[hybrid DFT (HSE06)] trigonal SrMg5P4 (P-3m1, trigonal): a = 4.215 Å, c lattice constant = 13.75 Å, mass density = 2.614 g/cm3, mean nearest-neighbour (NN) spacing = 2.640 Å, shortest P–neighbor distance in the first coordination shell = 2.551 Å, maximum first-shell bond length around phosphorus = 2.864 Å
[hybrid DFT (HSE06)] rhombohedral NiTiO3 (R32, rhombohedral), biaxially strained by -3% in the (0001) plane (remark: not the ground state): maximum spin magnetic moment on a single atom = 1.682 μ_B; vs experiment: unstrained NiTiO3 (trigonal, R-3): ordered moment 2.2 μB (for Ni, 4.2 K)
[TM] hexagonal Mo4GaGeC2 (P-6m2, hexagonal), -3% strain applied along the [0001] axis: average DOS within approximately ±0.2 eV of the Fermi level = 0.530 states/eV per atom
[DFT-PBEsol] monoclinic ordered Hf0.5Zr0.5WCN (C2/m, monoclinic): average DOS within approximately ±0.4 eV of the Fermi level = 0.421 states/eV per atom
[WC] monoclinic BaSr2MgTe4 (P2/m, monoclinic): E_form = -1.54 eV per atom
[r2SCAN+D3(BJ)] monoclinic NbSn2PtS8 (P2/m, monoclinic): E_form = -0.65 eV per atom
[GW (G0W0 from HSE06)] Sb4S3Se2Te (P3m1), -0.75% uniaxial strain along [1-100]: calculated minimum direct band gap = 0.819 eV
[DFT (r2SCAN)] rhombohedral Mg2Be2ZnTe5 (R3m, rhombohedral), under an applied pressure of 1 GPa: average DOS within approximately ±0.2 eV of the Fermi level = 0.208 states/eV per atom
[HSE12s] orthorhombic Cl (Pbca, orthorhombic), under an applied pressure of 8 GPa: calculated bandgap = 3.52 eV
[DFT (r2SCAN)] tetragonal Pd10InHgSe2 (I4/mmm, tetragonal): a = 5.734 Å, c lattice constant = 14.16 Å, mass density = 10.97 g/cm3, mean nearest-neighbour (NN) spacing = 2.632 Å, shortest Pd–neighbor distance in the first coordination shell = 2.546 Å
[DFT-PBEsol] cubic CaF2 (Fm-3m, cubic), -0.5% strain applied along the [111] axis: hole effective mass (harmonic mean over directions) = 1.983 m_0, energy relative to the unstrained structure = 0.099 meV/atom, uniaxial normal stress (compression negative) = -0.443 GPa
[DFT (r2SCAN)] cubic TiAl3, -1% strain applied along the [110] axis: V/N = 15.4 Å^3/atom